Simulation summary

Within AM05, MgSc$_2$Au$_4$In in R-3m, #166 (remark: doubtful: it includes the strain energy of another functional's geometry) is found to have a formation energy of -0.73 eV per atom.

Within PET-OMat-S (machine-learned potential), MgCu2SiSe4 in I-42m is found to have a formation energy of -0.53 eV per atom.

Within PBEsol, CaRhCoP$_2$ in I-4m2, #119 is found to have a formation energy of -0.96 eV per atom.

Within r2SCAN, Ti$_4$InSnC$_2$ in P-6m2, #187 is found to have a formation energy of -0.83 eV per atom.

Within HSE06, Ni$_8$InSn$_2$ in Immm, #71 (remark: doubtful: it includes the strain energy of another functional's geometry) is found to have a formation energy of -0.07 eV per atom.

V10Ge7 in P-31m was studied in LDA (remark: doubtful: it includes the strain energy of another functional's geometry), where its formation energy equals -0.38 eV per atom.

Within r²SCAN+SOC, Mg3Y4Bi in R-3m (remark: doubtful: it includes the strain energy of another functional's geometry) is found to have a formation energy of -0.29 eV per atom.

Within LDA, Zr3Ti3Sn2Si in P-62m (remark: doubtful: it includes the strain energy of another functional's geometry) is found to have a formation energy of -0.67 eV per atom.

Within PBEsol, Hf$_2$NiGe$_2$ in C2/m, #12 is found to have a formation energy of -0.77 eV per atom.

Within HSE06, Sn4S7O in R3m is found to have a formation energy of -0.52 eV per atom.

HfTi$_2$Ga$_2$ in P4/mbm, #127 was studied in PET-OMAD-S (machine-learned potential), where its formation energy equals -0.47 eV per atom.

Ca2Pt2SiGe in P21 was studied in PBEsol, where its formation energy equals -0.92 eV per atom.

Within PBEsol, HfTi$_2$SiO$_8$ in Imm2, #44 is found to have a formation energy of -3.05 eV per atom.

Within HSE06, ScCuSnSe2Te in Cmcm (remark: doubtful: it includes the strain energy of another functional's geometry) is found to have a formation energy of -0.89 eV per atom.

cadmium(II) iodide in P-3m1, #164 was studied in PET-MAD-S 1.6 (machine-learned potential) (remark: doubtful: it includes the strain energy of another functional's geometry), where its formation energy equals -0.88 eV per atom. In the lab, CdI2 (α (C6), P-3m1) shows a formation enthalpy of -200.7 kJ/mol (298 K).

Sr$_2$Bi$_2$O$_2$Te$_3$ in C2/m, #12 was studied in MACE-MPA-0 (machine-learned potential), where its formation energy equals -1.45 eV per atom.